Computed values

r²SCAN+U predicts that KMnVO₄ (P-3, no. 147) has a decomposition energy ΔE_d (compound minus competing phases) of -14 meV atom⁻¹.
r²SCAN+U+rVV10 predicts that FeCl₃ (Im-3, no. 204) has a decomposition energy ΔE_d (compound minus competing phases) of 108 meV atom⁻¹.
r²SCAN predicts that Na6CuPd2O6 (Immm) has a decomposition energy ΔE_d (compound minus competing phases) of -1 meV atom⁻¹.
r²SCAN+rVV10 gives K₆Mg₅(CO₃)₈ (R-3, no. 148) a decomposition energy ΔE_d (compound minus competing phases) of 32 meV atom⁻¹ and a crystal binding energy relative to isolated atoms of 5.48 eV atom⁻¹.